wurtzite AlN with Li on 8.33% of the cation sites and Ta on 8.33% of the cation sites, stress-free, one quasi-random Al40Li4Ta4N48 cell, uniform polarization reversal through the layered hexagonal structure by GGA-PBEsol (remark: the same calculation in r2SCAN+rVV10 missed its lab check; real films switch at far lower fields) -> forward intrinsic coercive field (maximum-slope estimate from the switching path) 9.9 MV/cm, E<sub>c</sub>,int from the path's maximum slope, backward direction 10.5 MV/cm
CHCHCCHC* → CHCHCCH* + C* on the Mo/Si-terminated (110) facet of tetragonal MoSi<sub>2</sub> by rev-vdW-DF2 -> breaking C–C bond length in the transition state 2.20 angstrom, magnitude of the imaginary vibrational wavenumber at the saddle point, slab kept rigid 340 cm-1, net QTAIM charge on the adsorbate in the transition state -3.78 e, zero-point energy correction to the forward activation energy -0.07 eV
HCOOH* → HCOO* + H* on Mo(110) precovered with 10.7 CO/nm², 1.12 nm² cell by RPBE//rev-vdW-DF2 -> E<sub>a</sub>,rev (from separately adsorbed products) 1.55 eV, transition-state destabilization relative to the clean surface, both energies referenced to the gas (positive = less stable) 1.75 eV
a shorted capacitor of polar (Pca21) Hf0.5Zr0.5O2 (111) between Ir(111) electrodes, 6 cation planes thick, ordered alloy, fcc Ir strained to fit the film, abrupt single-domain model, polarization counted from cubic fluorite, polarized from bottom to top, with one O vacancy just above cation plane 4 from the bottom (by its place in the cubic fluorite), on a site that is threefold in the bulk, one per 45 Å², neutral cell by r2SCAN+rVV10 (remark: not checked against measurements; includes a local reversal of the film's polarization; the defect may be spread over several sites; includes a change in the film far from the defect; includes a slide or shear of the stack) -> vacancy formation energy E<sub>f</sub> (O<sub>2</sub> reference at 0 K, no correction) 4.16 eV
amorphous In-Ga oxide (In:Ga = 1:5), Ga atom (bonded to 4 O; to 5 O without the defect; 3.94 Å from the defect) at interstitial H (charge -1; as a hydroxyl; nearest metals Ga at 2.6 Å, In at 2.7 Å, Ga at 2.8 Å, Ga at 2.9 Å and Ga at 3.2 Å) by r²SCAN (remark: such values missed their lab check; a learned potential made the glass; metals trap two of the electrons, and in HSE06 such forms are almost never as stable as charge +1; includes a lasting rearrangement of the glass) -> nuclear quadrupole coupling constant C_Q of ⁷¹Ga -31.7 MHz, EFG asymmetry parameter η 0.78
polar orthorhombic (Pca21) ZrO2 with Al on 3.12% of the cation sites and V on 3.12% of the cation sites, stress-free, one quasi-random Zr30AlVO64 cell, uniform polarization reversal with the polar and spacer layers swapping roles by r2SCAN+rVV10 -> average volume per cation in the transition-state structure 33.80 Å³, calculated electronic band gap (at the transition state) 2.37 eV
amorphous In-Ga-Zn-O (In:Ga:Zn = 1:3:2), O atom (bonded to 2 Ga and 2 Zn; to 2 Ga and 1 Zn without the defect; 3.92 Å from the defect) at an O vacancy holding two H (charge +2; as one H on metal and a hydroxyl; the missing O was bonded to 2 Ga and 2 Zn; nearest metals Zn at 1.5 Å, Ga at 1.9 Å, Zn at 2.2 Å, Ga at 2.3 Å and Ga at 3.3 Å) by r²SCAN (remark: such values missed their lab check; a learned potential made the glass) -> C_Q(¹⁷O) 2.47 MHz, EFG asymmetry parameter η 0.40
Ir in place of one Co atom 1.9 Å below the ferromagnetic Co(0001) surface by r2SCAN+rVV10 on rescaled rev-vdW-DF2 geometries (remark: the same calculation in rev-vdW-DF2 missed its lab check on pure metals) -> energy to replace one cobalt atom with iridium, using solid iridium and ferromagnetic solid cobalt as reservoirs 0.15 eV, ΔE<sub>seg</sub> (this site minus the equivalent site at 4.0 Å depth) 0.13 eV
aqueous cleavage of the Si-O bond of Si(OH)3-OSO2OH (a cluster model of SiO2 in sulfuric acid) by HO2⁻ (keeping its O-O bond), 3 further explicit waters, etchant at 1 mol/L, associative path by ωB97M-V/SMD//B3LYP-D4 (remark: this method missed its lab check) -> reactant complex (RC) electronic energy relative to infinitely separated reactants -200.5 kJ mol⁻¹, electronic energy of TS1 (Si–O bond formation) relative to the isolated reactants -165.2 kJ mol⁻¹, electronic energy of INT1 (adduct) relative to the isolated reactants -171.7 kJ mol⁻¹, electronic energy of TS2 (2 H transfers) relative to the separated reactants -162.2 kJ mol⁻¹, E<sub>elec</sub> rel. to isolated reactants (2nd intermediate, adduct) -171.9 kJ mol⁻¹, electronic energy ΔE of the third TS (rupture of the Si–O bond) measured from the isolated reactants -157.1 kJ mol⁻¹
boron nitride (BN) (No. 216), O–vacancy complex (O<sub>N</sub>–v<sub>B</sub>), charge 0, spin 1, about C3v symmetry, nucleus: O with 3 B at 1.53 Å, part of the defect, 2.8 Å from the atom with the most spin by HSE06 -> ¹⁷O isotropic hyperfine coupling constant 4.02 MHz, axial component of the ¹⁷O hyperfine tensor, (A∥ − A<sub>iso</sub>)/2 0.07 MHz, oxygen-17 quadrupole coupling constant (QCC) 8.28 MHz, EFG asymmetry parameter η 0.00, N↑ − N↓ in the atom's Voronoi cell 0.002 electrons, integrated s spin density inside the atomic PAW sphere -0.001 electrons
4H-silicon carbide, B–S complex (B<sub>Si</sub>–S<sub>C</sub>), in its lowest form at each charge by HSE06 (remark: not checked against measurements) -> V<sub>rel</sub> (q = +1, E<sub>F</sub> = VBM) 2.2 Å³, relaxation volume in charge state +1 with the Fermi level at the conduction band minimum 2.6 Å³, dE_f/dε_∥ ((001) biaxial strain, tension positive, charge state +1, E<sub>F</sub> = E<sub>VBM</sub>) -102 meV/%, strain derivative of the defect formation energy for uniaxial stress along [100] (tensile strain positive), charge state +1, E<sub>F</sub> at the VBM, minimum over defect orientations -50 meV/%, strain coefficient of the formation energy (tension positive) for uniaxial loading along [100] with free lateral relaxation, most positive over orientations, charge +1, Fermi level at E<sub>V</sub> -20 meV/%
a-Al<sub>2</sub>O<sub>3</sub>/a-InGaZn<sub>4</sub>O<sub>7</sub> stack, O atom (bonded to 1 C at 1.24 Å and 1 In at 2.28 Å with an angle of 128°; bonded to the added C; 1.5 Å into the amorphous InGaZn4O7 from the interface) at C on O's site with added H (charge +7; 2.8 Å into the amorphous InGaZn4O7 from the interface) in a stack by HSE06 ΔSCF (remark: atoms' shifts narrowly missed their lab check; one small model of the interface; includes a wider rearrangement of the stack; an unsure alignment; atoms move off their sites) -> oxygen 1s binding energy minus its average over the interior of the amorphous InGaZn<sub>4</sub>O<sub>7</sub> lacking the defect 2.82 eV
Al vacancy in the near-interface region of Si<sub>3</sub>N<sub>4</sub> on polar-face Al<sub>0.25</sub>Ga<sub>0.75</sub>N, 1.4 Å into the Al0.25Ga0.75N from interface 2, the N face, (000-1), of Al0.25Ga0.75N against Si3N4, at a site bonded to 4 N, Fermi level at the VBM of Al0.25Ga0.75N, against fcc Al by HISS (remark: one site in one model; includes a wider rearrangement of the stack; a hybrid's energy for a metal is a doubtful reference; not checked against measurements) -> formation energy for a defect charge of +3 3.24 eV, formation energy for a defect charge of +2 4.88 eV, formation energy for a defect charge of +1 6.25 eV, formation energy for a defect charge of -1 11.02 eV
bare β-Si<sub>3</sub>N<sub>4</sub> (0001) surface, O atom (in C5MoO5; bonded to C, and to Si of the surface; O-C 1.35 Å, O-surface Si 1.66 Å) of reacted Mo(CO)6 (split into C5MoO5 (on N and Si) and CO (on N and Si)), coverage 0.67 per nm² by PBEsol ΔSCF on r2SCAN+rVV10 geometries (remark: its lab check passed, but had no case like this; the surface is metastable, as it has a lower form; other products may be lower) -> O 1s BE (vs. E<sub>vac</sub> of the adsorbate-free surface, one-point calibration to experiment) 538.29 eV
the reaction Ti(CH3)2Cp2* → Ti(CH3)2(Cp)* + (Cp)* on Si-terminated C54-TiSi2(111) precovered with 8.8 Si per nm², 1.82 nm² cell by rev-vdW-DF2 (remark: this method missed its lab check on clean surfaces' barriers; the search may have missed a lower arrangement of the layer; it binds differently on the clean surface) -> transition-state destabilization relative to the clean surface, both energies referenced to the gas (positive = less stable) 0.14 eV
hafnium nitride (HfN) (No. 225), random substitution of hafnium by tungsten, 12.0 per 100 lattice sites, or 24% of the Hf sites, atoms at rest, averaged over directions by LDA + Kubo-Greenwood on PBEsol geometries -> residual resistivity ρ<sub>0</sub> 134 micro-ohm cm, concentration-normalised residual resistivity of the defects 11 μΩ cm per % of sites
gas-phase dissociation Nb(O)H(OiPr)2 → NbH(OiPr)2 + O by B2GP-PLYP-D3(BJ)//ωB97X-D3(BJ) (remark: not checked against measurements) -> bond cleavage energy at 0 K 7.84 eV
monoclinic hafnium oxide (No. 14), Ti–N complex (Ti<sub>Hf</sub>–N<sub>i</sub>), charge -1, on the O site with 3 Hf at 2.04 to 2.14 Å, atom: O with 1 N at 1.46 Å, 1 Ti at 1.95 Å and 2 Hf at 2.17 to 2.72 Å, part of the defect by r²SCAN -> O Bader charge q (ground state) -0.80 e
P6₃mc phase of InN with 2.78% of its indium atoms replaced by carbon (8.9×10²⁰ cm⁻³), periodic array of neutral dopants, at the undoped r2SCAN lattice, site symmetry m, no spin-orbit coupling by HSE06 on r2SCAN geometries (remark: this method missed its lab check) -> shift of the absorption onset to higher energy on filling the rigid bands of the undoped host with as many electrons 1.732 eV, optical effective mass of the undoped host in the rigid-band approximation at the same electron concentration 0.383 m_e, ħω_p (unscreened, undoped host in the RBA, equal electron density) 1.79 eV
amorphous In-Ga-Zn-O (In:Ga:Zn = 10:1:1), O atom (of a hydroxyl; neighbours Zn at 2.05 Å (which has 5 O), In at 2.26 Å (6 O), In at 2.27 Å (6 O); H at 0.968 Å; 0.97 Å from the defect) at interstitial H (charge +1; as a hydroxyl; nearest metals Zn at 2.5 Å, In at 2.7 Å, In at 2.8 Å, In at 2.8 Å and In at 3.4 Å), 1 eV broadening, energy scale calibrated to ZnO's measured peak by r2SCAN with a full core hole (remark: such values missed their lab check; a learned potential made the glass) -> X-ray absorption onset E<sub>onset</sub> at the O K edge (0.25 Mb criterion) 533.24 eV, center of mass of the O K-edge XAS spectrum between 528 and 548 eV 539.16 eV, oxygen K-edge absorption peak energy (1st of 2 peaks) 536.1 eV, hν at the 2nd of 2 O K-edge absorption maxima 539.4 eV
α-quartz silica (No. 154), Ga–Sn complex (Ga<sub>Si</sub>–Sn<sub>Si</sub>), charge 0, spin 1/2, about C1 symmetry, nucleus: O with 1 Si at 1.59 Å and 1 Ga at 1.75 Å, 2.78 Å from the atom with the most spin by PBEsol on HSE06 geometries -> ¹⁷O isotropic hyperfine coupling constant -1.74 MHz, axial component of the ¹⁷O hyperfine tensor, (A∥ − A<sub>iso</sub>)/2 -13.1 MHz, oxygen-17 quadrupole coupling constant (QCC) -4.76 MHz, N↑ − N↓ in the atom's Voronoi cell 0.083 electrons
SiHCl<sub>2</sub>–Cl bond-breaking step SiHCl<sub>3</sub>* → SiHCl<sub>2</sub>* + Cl* on Si-terminated CoSi<sub>2</sub>(111) with 3.6 CO nm⁻² preadsorbed, 1.12 nm² cell by optB88-vdW//rev-vdW-DF2 (remark: the same calculation in rev-vdW-DF2 missed its lab check on clean surfaces' barriers) -> intrinsic activation energy of the surface step, from the adsorbed reactant 1.31 eV, E<sub>a</sub>,rev (from separately adsorbed products) 1.62 eV, transition-state energy referenced to the vapour-phase reactant 0.69 eV, transition-state destabilization relative to the clean surface, both energies referenced to the gas (positive = less stable) 0.08 eV
otherwise H-passivated (110) surface of Si, band of the rock of CH3 bonded to Ga (the 2nd highest in wavenumber of 3 such; 2 modes per cell) at the reacting site after the step Ga(CH3)3(g) → Ga(CH3)2* + CH3* (at two bonded surface atoms (bare Si and bare Si)), 1.3 nm² cell by r2SCAN+rVV10 (remark: the product may have lower forms) -> harmonic vibrational frequency of the band's lowest mode 690 cm-1, maximum harmonic wavenumber among the band's modes 694 cm-1
SiO<sub>2</sub> on InGaZnO<sub>4</sub> (both amorphous, model 2), O atom (bonded to 2 Si at 1.60 to 1.62 Å with an angle of 131°; 2.3 Å from the defect's centre; 3.8 Å into the amorphous SiO2 from the interface) at an O vacancy with added 2 F (charge 0; 5.3 Å into the amorphous SiO2 from the interface) in a stack by r2SCAN ΔSCF on HSE06 geometries (remark: atoms' shifts narrowly missed their lab check; one small model of the interface; includes this model's interface dipole) -> oxygen 1s binding energy minus its average over the interior of the amorphous InGaZnO<sub>4</sub> lacking the defect 2.15 eV